| Compound | Case | Method | Remark | Result |
|---|---|---|---|---|
| N dangling bond (back-bonded to two Si) near the nitrided SiO2/Si(001) interface | 1.9 Å into the amorphous SiO2 from interface 2, total charge 0, reaction: N-H + H′2 → N-H′ + HH′ | r2SCAN+rVV10 | one path at one site in one model; the same calculation in HSE06 missed its lab check | relative energy of the initial configuration (zero: neutral passivated defect alone + gaseous H2) -0.11 eV; transition state (TS) energy with the non-interacting neutral passivated defect and H2 gas molecule as the reference 3.43 eV; E_final − [E(isolated neutral passivated site) + E(H2, gas)] -0.11 eV |
| a Si dangling bond (backed by two Si and one O) near the interface of HfO2 on Si(001) | 0.6 Å into the Si from interface 2, the lower (001) face of Si against HfO2, total charge 0, reaction: Si-H + H′2 → Si-H′ + HH′ | r²SCAN | one path at one site in one model; the reactants have a lower arrangement; the same calculation in HSE06 missed its lab check | relative energy of the initial configuration (zero: neutral passivated defect alone + gaseous H2) 0.50 eV |
| a Si dangling bond (backed by three Si) near the interface of Al2O3 on Si(001) | 0.9 Å into the Si from interface 1, the upper (001) face of Si against Al2O3, total charge 0, reaction: Si-H + H′2 → Si-H′ + HH′ | r²SCAN | one path at one site in one model; the same calculation in HSE06 missed its lab check | relative energy of the initial configuration (zero: neutral passivated defect alone + gaseous H2) 0.31 eV; E_final − [E(isolated neutral passivated site) + E(H2, gas)] 0.31 eV |
| twofold-coordinated O with a dangling bond (bonded to two Hf) near the a-HfO2/monolayer-WSe2 interface | 1.5 Å into the amorphous HfO2 from interface 1, total charge 0, reaction: O-H + H′2 → O-H′ + HH′ | HSE06+D3(BJ) | one path at one site in one model; not checked against measurements | relative energy of the initial configuration (zero: neutral passivated defect alone + gaseous H2) -0.18 eV; transition state (TS) energy with the non-interacting neutral passivated defect and H2 gas molecule as the reference 1.80 eV; E_final − [E(isolated neutral passivated site) + E(H2, gas)] -0.10 eV |